DFT results

Calculations on the (001) face of Ta₂MoO₆ (tantalum molybdenum oxide) (No. 136) (t_film = 8.5 Å) with PBEsol yield an E_surf of 2.24 J m⁻².
Calculations on the (010) surface of CaYRhGa (Amm2) (4.0 Å film) with BEEF-vdW (remark: doubtful: it includes the strain energy of another functional's geometry) yield an E_surf of 0.93 J m⁻².
Calculations on the (010) face of Ag₂NiGaF₈ (silver nickel gallium fluoride) (No. 65) (t_film = 7.4 Å) with r2SCAN+rVV10 (remark: doubtful: it includes the strain energy of another functional's geometry) yield an E_surf of 0.29 J m⁻².
With PBEsol, we obtain for the (100) face of ZrPd₇As₂ (zirconium palladium arsenide) (No. 139) (t_film = 6.1 Å) an E_surf of 1.48 J m⁻².
Calculations on the (001) face of Sc₂Se₃ (scandium selenide) (No. 70) (t_film = 17.1 Å) with HSE06 yield an E_surf of 0.44 J m⁻².
With r2SCAN, we obtain for the (100) face of Ca₂Pt₂In intermetallic (No. 15) (t_film = 19.3 Å) an E_surf of 1.08 J m⁻².
Calculations on the (110) surface of TiV2 (I4/mmm) (8.6 Å film) with BEEF-vdW (remark: doubtful: it includes the strain energy of another functional's geometry) yield an E_surf of 2.23 J m⁻².
Calculations on the (101) RbSrCl₂Br surface (No. 127) (t_film = 9.4 Å) with LAK (remark: doubtful: it includes the strain energy of another functional's geometry) yield an E_surf of 0.33 J m⁻².
With r2SCAN, we obtain for the (100) face of CaPd₄Bi₂ intermetallic (No. 136) (t_film = 12.0 Å) an E_surf of 0.78 J m⁻².
With SevenNet-0 (machine-learned potential), we obtain for the (110) RbK₂H₂F surface (No. 139) (t_film = 11.2 Å) an E_surf of 0.13 J m⁻².
Calculations on the (100) surface of NbRuAu (Cmcm) (4.6 Å film) with r2SCAN yield an E_surf of 2.14 J m⁻².
Calculations on the (100) face of YNiAl₂ intermetallic (No. 65) (t_film = 8.3 Å) with r2SCAN yield an E_surf of 1.60 J m⁻².
With r2SCAN, we obtain for the (110) face of Pt₅Al intermetallic (No. 12) (t_film = 10.9 Å) an E_surf of 1.93 J m⁻².
With r2SCAN, we obtain for the (110) In₂AsSb surface (No. 122) (t_film = 13.4 Å) an E_surf of 0.50 J m⁻².
Calculations on the (110) face of W₂Mo₃ intermetallic (No. 139) (t_film = 8.9 Å) with EAM (force field) yield an E_surf of 2.35 J m⁻².
With MACE-MPA-0 (machine-learned potential), we obtain for the (001) face of MnGaGe (manganese gallium germanide) (No. 139) (t_film = 11.5 Å) an E_surf of 1.03 J m⁻².